Computed values

Q: What does r²SCAN on HSE06 geometries give for the fluorine–nitrogen complex (F(O)–N(O)) in sinoite (Si2N2O) (charge +1, spin 1/2, about Cs symmetry, nucleus: O with 2 Si at 1.62 to 1.63 Å, 5.18 Å from the atom with the most spin, mean of 2 alike)?
A: The quadrupole coupling eQVzz/h of ¹⁷O is -4.99 MHz and the net spin on the atom (in its Voronoi cell) is 0.003 electrons.

Task: estimate the HSE06 on r²SCAN geometries result for an O atom (bonded to 1 In and 2 Ga; 2.54 Å from the defect) at an O vacancy (charge 0; the missing O was bonded to 3 In and 1 Ga; nearest metals In at 1.7 Å, In at 2.0 Å, In at 2.4 Å, Ga at 2.4 Å and Ga at 3.4 Å) in amorphous In-Ga oxide (In:Ga = 1:1) (remark: such values missed their lab check; a learned potential made the glass).
Answer: quadrupole coupling C_Q of ¹⁷O 6.53 MHz